Calculated properties

SeSi2 [#63]; DFT (r2SCAN) (remark: doubtful: the gap is so narrow that the bands may be crossed or inverted); calculated energy band gap: 0.07 eV
CoCu [R-3m], (11-20) surface, 6.2 Å film; hybrid DFT (HSE06); calculated energy band gap: 0.00 eV
ClFeO4W [#129], two-dimensional structure, 2 layers thick; PBEsol+U (remark: not the ground state); calculated energy band gap: 2.15 eV
Na2S4SbSc [#10]; DFT (PBEsol); calculated energy band gap: 1.32 eV